DFT results

Compound  Method  Remark  Thermochemical threshold energy at 0 K [eV]
the gas-phase dissociative ionization e⁻ + GeMeF3 → GeF3⁺ + CH3 + 2 e⁻  r²SCAN-D4//ωB97X-D3(BJ)  not checked against measurements  13.59
dissociative electron ionisation of an isolated SnFI<sub>3</sub> molecule into SnFI<sub>2</sub>⁺, atomic iodine and 2 outgoing electrons  CCSD(T)//ωB97X-D3(BJ)  not checked against measurements  10.45
gas-phase dissociative electron attachment e⁻ + Nb(NMe2)3 → Nb(NMe2)2 + NMe2⁻  r²SCAN-D4//ωB97X-D3(BJ)  not checked against measurements  2.77
gas-phase dissociative electron attachment e⁻ + AlCl2(NMe2) → AlCl(NMe2) + Cl⁻  B2GP-PLYP-D3(BJ)//ωB97X-D3(BJ)  not checked against measurements  1.54
dissociative electron ionisation of an isolated SiHFClI molecule into SiHFCl⁺, atomic iodine and 2 outgoing electrons  B2GP-PLYP-D3(BJ)//ωB97X-D3(BJ)  not checked against measurements  11.23
reaction Mg(OAc)(g) + e⁻ → Mg(g) + OAc⁺(g, rearranged) + 2e⁻  r²SCAN-D4//ωB97X-D3(BJ)  not checked against measurements  11.59
gas-phase dissociative electron attachment e⁻ + WCl5(NEtMe) → WCl4(NEtMe)⁻ + Cl  B2GP-PLYP-D3(BJ)//ωB97X-D3(BJ)  not checked against measurements  -0.21
the gas-phase dissociative ionization e⁻ + MoMeCl2 → MoMeCl⁺ + Cl + 2 e⁻  r²SCAN-D4//ωB97X-D3(BJ)  not checked against measurements  12.20